Crystal & Symmetry & Functional & Vzz(Sr) [×10²¹ V/m²] & Strontium electric field gradient (EFG) asymmetry parameter & Size of the Sr NMR quadrupolar coupling CQ [MHz] & Highest pure quadrupole resonance frequency of strontium [MHz] & Vzz(Al) [×10²¹ V/m²] & Aluminum electric field gradient (EFG) asymmetry parameter \\
\hline
Sr2Mg3In4Al & P-4m2 & r2SCAN & 2.25 & 0.76 & 16.6 & 2.63 & -0.31 & 0.00 \\